First-principles data

When Ba0.5Sr0.5TiO3 (alloy, Pm-3m) is measured, the optical gap is 3.05 eV (film, spin-coated at 5500 rpm on Si(100), annealed 850 C, reflectance Tauc plot). We ran PBE on F substituting for O (site 1 of 4) in BaSrTi2O6 (Amm2) (1 in 18) and found that its computed widest gap near the Fermi level is 1.913 eV and its computed gap between filled and empty levels is 0.000 eV. When ordered ScIn0.5Ga0.5O3 (R3) is calculated with PBEsol, the static permittivity is 17.6. We ran PET-OMAD-S (machine-learned potential) on Mo3Ag2 (C2/m) and found that its bulk modulus is 210 GPa. Experimentally, bulk Ga2O3 (corundum, R-3c) has a smallest direct gap of 5.32 eV. When the (0001) alpha-Ga2O3 surface (R-3c) (6.7 Å film) is calculated with rVV10, the computed smallest direct gap is 3.088 eV. When ordered Al0.25In0.75P0.5As0.5 (Pm) is calculated with PBEsol, the bulk modulus is 65 GPa. When a (100)-oriented film of NiSi (about 10 Å thick, with Ge for the outermost Si) is calculated with LDA, the work function is 4.92 eV. When Hf incorporated on the Ta sublattice (6-fold site) in Ta2NbN3 (P-62c) (1 in 12) is calculated with PET-OMat-S (machine-learned potential), the substitution energy is -1.19 eV. We ran PET-OMat-S (machine-learned potential) on the (11-20) MoRu surface (P-6m2) (12.3 Å film) and found that its surface energy is 2.57 J/m2. We ran rev-vdW-DF2 on Ga substituting for Fe in FeI2 (P-3m1) (1 in 8) and found that its lattice constant a is 3.990 Å, its lattice constant c is 6.627 Å, its mean distance from the doped site to its 6 nearest neighbours is 2.864 Å and its change in volume per atom is 1.514 %. When the (001) CoPdSi2 surface (P2_1) (4.6 Å film) is calculated with LDA, the density of states within about 0.2 eV of the Fermi level is 0.511 states/eV per atom. When a neutral Sb vacancy in FeSbO4 (Cmmm) (24-atom cell, from the pure elements) is calculated with optB88-vdW (remark: doubtful: it includes the strain energy of another functional's geometry), the defect formation energy is 5.19 eV. When the (11-20) GaBN2 surface (P3m1) (4.3 Å film) is calculated with vdW-DF-cx, the computed band gap is 1.46 eV.